Simulation summary

Q: What does r2SCAN meta-GGA give for CuNi$_2$O$_3$ (copper nickel oxide) (space group No. 12)?
A: The net magnetic moment μ is 0.1 μB per atom.